| compound | symmetry | system | theory | E_f [eV atom⁻¹] |
|---|---|---|---|---|
| CuZnBS3 | C222 | - | r2SCAN | -0.6 |
| HfZr2VAl3 | P-6m2 | no spin | r2SCAN | -0.3 |
| Eu2PBr | R-3m | - | r2SCAN | -1.8 |
| MgBe2H6 | F222 | - | r²SCANh | -0.1 |
| LiPdB | F-43m | - | r2SCAN | 0.0 |
| K4BaP2 | R-3m | - | r²SCAN+rVV10 | -0.5 |
| TlOH·H2O | Cmc21 | - | optB86b-vdW | -0.9 |
| RhBeAl | P-62m | - | r2SCAN | -0.6 |
| Ba2FeRhO6 | R-3m | - | r²SCAN+U | -2.1 |
| Ba2EuSbO6 | R-3 | - | r2SCAN | -2.7 |
| LiSr4Al3N6 | Im-3m | - | r2SCAN | -0.6 |
| MnGaSi | P4/nmm | - | PBE | -0.2 |
| Mg2VB6 | P6/mmm | - | PBE | -0.3 |
| Cu2Mg3O4Cl2 | I4/mmm | - | r2SCAN | -1.6 |
| MgZn2N2 | P-3m1 | - | r²SCAN+rVV10 | -0.4 |
| RbF2 | I4/mmm | - | PBE0 | -1.8 |